DFT results

crystal & space group & theory & result \\
\hline
VSiO4 & I41/amd & r²SCAN & maximum on-site magnetic moment 0.87 μ_B; magnetization 0.00 T; energetic preference for ferromagnetism over the lowest-lying alternative ordering -4 meV per magnetic atom \\
Na₂MgPdH₄ & No. 123 & r²SCANh & heat of formation -0.3 eV/atom \\